Calculated properties

single Sr atom on free-standing ML 1H-MoS2 with an in-plane S divacancy, both vacancies in the top face at adjacent sites, at the transition state for crossing the sheet; r²SCAN+rVV10; out-of-plane position relative to the sheet center plane: -0.44 Å; net Bader charge of Sr: 1.24 e; m_Hirshfeld(Sr): 0.00 μ_B; total spin magnetic moment: 0 μ_B; shortest Sr-S distance: 2.65 Å; shortest Sr-Mo distance: 2.78 Å
amorphous SiO2 of ordinary density, built by bond switching, one N2 molecule, at one cell's lowest site, centred 3.25 Å from the nearest atom of the undisturbed glass, closest contact N to O 3.13 Å, at rest; r²SCAN+rVV10 (remark: the glass is a bond-switching model); QTAIM charge of the molecule: 0.00 e; separation of the bonded atoms in the molecule: 1.112 Å; Δr_max of the host atoms: 0.06 Å; glass strain energy: 0.00 eV
the gas-phase dissociative electron attachment e⁻ + CoCp(PH3) → CoCp⁻ + PH3; r²SCAN-D4//ωB97X-D3(BJ) (remark: not checked against measurements; a structure keeps a stray imaginary mode); Eth (thermochemical, 0 K): 0.90 eV
thin melt-quenched SiO2 film on fcc Rh(100), layer loading 39 atoms per square nanometre, mean of 2 model structures, 116 Å² cell in plane; r2SCAN (remark: not checked against measurements; a learned potential made the layer); k∥-conserving fraction of electron reflection: 0.33; electron interband reflection coefficient: 0.48
NH2/NH3-terminated AlN(0001), with NH2 on 3/4 and NH3 on 1/4 of the topmost Al atoms, (1-ethyl-1,4-cyclohexadiene)(ethylbenzene)ruthenium adsorbed, surface cell area 1.00 nm²; transition-state theory on HSE06-D3(BJ)//r²SCAN+rVV10 (remark: not checked against measurements; crowded by its periodic images; the polar slab has an unscreened field); Arrhenius activation energy of molecular desorption at 250 °C: 0.86 eV; decadic logarithm of the molecular desorption rate constant in s⁻¹ at 150 °C: 8.0; decadic logarithm of the molecular desorption rate constant in s⁻¹ at 250 °C: 10.0; decadic logarithm of the molecular desorption rate constant in s⁻¹ at 350 °C: 11.3; decadic logarithm of the molecular desorption rate constant in s⁻¹ at 450 °C: 12.2
CaNi2Si2 (space group I4/mmm); RPBE (remark: not checked against measurements); a-axis Drude plasma energy squared: 27.2 eV²; square of the intraband plasma energy along the c axis: 27.6 eV²
wurtzite Al0.75Sc0.25N doped with 16.7% Y on the cation sites, biaxially strained (+1%) (0001) film, single Al28Sc12Y8N48 SQS, coherent polarization reversal through the layered hexagonal phase; LDA (remark: the same calculation in r2SCAN+rVV10 missed its lab check; real films switch at far lower fields); Ec,int from the path's maximum slope, forward direction: 15.3 MV/cm; Ec (intrinsic, max. path slope, backward): 15.8 MV/cm
c-indium sesquioxide, Cu in an interstitial position; HSE06 (remark: a lower state may be missing; less sure for a partly filled d or f shell; a charge may not be stable; the carriers may be the host's own; the host's gap may be too narrow; this method missed its lab check); trap level Et − Ev (3+/2+): 0.00 eV; trap depth Ec − Et (3+/2+): 2.60 eV